## amorphous 4:1:1 indium-gallium-zinc oxide, In atom (neighbours O at 2.04, 2.09, 2.15 and 2.16 Å; H at 1.86 Å; nearest metal Ga at 3.15 Å; 1.86 Å from the defect) at interstitial H (charge -1; as H on metal; nearest metals In at 1.9 Å, In at 2.0 Å, In at 2.7 Å, In at 2.9 Å and In at 3.5 Å)
r²SCAN ΔSCF results
remark: not checked against measurements; a learned potential made the glass; usually not the lowest form at this charge; without the cell's charged background, about 0.2 eV higher per unit of positive charge
XPS chemical shift ΔE$_{b}$ of the In 3d level relative to its mean in the defect-free film: -0.06 eV

## amorphous 2:1:3 indium-gallium-zinc oxide, In atom (with a share of the trapped electrons; neighbours O at 2.15, 2.22, 2.23 and 2.39 Å; nearest metal Zn at 2.69 Å; 3.71 Å from the defect) at an O vacancy (charge 0; the missing O was bonded to 3 In and 1 Zn; nearest metals In at 2.2 Å, In at 2.3 Å, Zn at 2.4 Å, Zn at 3.2 Å and Zn at 3.2 Å)
HSE06 ΔSCF on r²SCAN geometries results
remark: not checked against measurements; a learned potential made the glass; it may ionize in a larger cell; includes a lasting rearrangement of the glass
XPS chemical shift ΔE$_{b}$ of the In 3d level relative to its mean in the defect-free film: -0.78 eV